According to GLLB-SC, HfSi3C4 (P-4m2, tetragonal) (remark: doubtful) has a hole effective mass mh* harmonically averaged over directions of 0.735 m_0.
At the PBEsol level, ZrInNaF6 (P312, trigonal) shows a K0 of 22 GPa.